At the PET-OMat-S (machine-learned potential) level, Sc2AgGa3 (Pmm2) (at 8 GPa) (remark: without LO-TO splitting) shows a highest zone-center phonon of 272 cm-1.
According to DFT-PBEsol, ZrYBa2O6 (C2/m) (remark: without LO-TO splitting) has a highest zone-center phonon of 711 cm-1.